When a surface Al atom (bonded to 9 Al, and to Ti of the adsorbate; 0.1 Å below the adsorbate-free surface's top heavy atom; one of 2 alike) beside the adsorbed product of the step TiCl4 → TiCl3* + Cl* on Al(111) (clean surface) (at a coverage of 0.91/nm²) is calculated with r2SCAN on r2SCAN+rVV10 geometries (remark: the product may have lower forms), the ground-state partial charge on Al from Bader analysis is 0.07 e and the Bader charge on Al in the core-hole state, including the charge of the hole is -1.58 e.
We ran r2SCAN on a pair made of a substitutional gallium impurity at the aluminum site and a substitutional carbon impurity at the nitrogen site in w-AlN (charge state -1) and found that its mean QTAIM charge q(Al) of 3 atoms 2.3 Å from the centre of the defect is 2.38 e, its mean QTAIM charge q(N) of 3 atoms 2.5 Å from the centre of the defect is -2.23 e, its mean QTAIM charge q(N) of 2 atoms 3.3 Å from the centre of the defect is -2.42 e, its mean QTAIM charge q(Al) of 4 atoms 3.3 Å from the centre of the defect is 2.41 e, its mean QTAIM charge q(N) of 3 atoms 3.9 Å from the centre of the defect is -2.42 e and its Bader effective charge of an individual Al atom at a distance of 3.9 Å from the defect center is 2.42 e.
We ran r2SCAN on r2SCAN+rVV10 geometries on a surface Al atom (bonded to 3 O, and to F of the adsorbate; 0.4 Å above the adsorbate-free surface's top heavy atom) beside reacted SF4 (split into F3S (on O) and F (on Al)) on Al₂O₃(0001) (α phase, clean surface) (at a coverage of 0.73/nm²) (remark: other products may be lower) and found that its ground-state partial charge on Al from Bader analysis is 2.49 e and its Bader charge on Al in the core-hole state, including the charge of the hole is 3.01 e.